Computed values

## monoclinic ZrO₂ [P2₁/c], interstitial O next to Ta at the Zr position, charge 0, spin 1/2, about C1 symmetry, nucleus: Zr with 8 O at 2.05 to 2.39 Å, 2.19 Å from the atom with the most spin
DD-PBE0 on HSE06 geometries results
remark: this charge is never the stable one; the isotropic part lacks core polarization
axial ⁹¹Zr hyperfine coupling b (A∥ = a + 2b): 0.45 MHz